We ran DD-PBE0 on HSE06 geometries on a B dopant on an Al site neighboring a Zr dopant on an Al site (B$_\text{Al}$–Zr$_\text{Al}$) in wurtzite aluminum nitride (P6$_{3}$mc) (charge 0, spin 1/2, about C1 symmetry, nucleus: Al with 4 N at 1.87 to 1.91 Å, 3.03 Å from the atom with the most spin) and found that its ²⁷Al quadrupolar coupling constant is -3.03 MHz and its net unpaired spin inside the atomic Voronoi polyhedron is 0.013 electrons.